{"formula": "polar o-phase (Pca21) HfO2 (110) film with 3 layers of metal ions and vacuum on both sides", "case": "polar axis [001], no adsorbates", "xc": "r²SCAN+rVV10", "remark": "the same calculation in HSE06 missed its lab check; it may have no barrier to the lower form; only metastable; the k-mesh can miss a band edge", "ionisation energy (from the bulk band edge, mean of both faces) [eV]": 5.95}